| Crystal | Symmetry | Case | Theory | Remark | Surface energy [J m⁻²] |
|---|---|---|---|---|---|
| InNbO4 | P2/c | (001) surface, 10.3 Å film | optB86b-vdW | doubtful: it includes the strain energy of another functional's geometry | 1.4 |